Compound; Space group; Functional; Remark; ΔH_mix relative to ScN (Fm3̄m) and InN (Fm3̄m) [meV atom⁻¹]
In3 N4 Sc1; Pm3̄m; WC; doubtful: it includes the strain energy of another functional's geometry; 61.77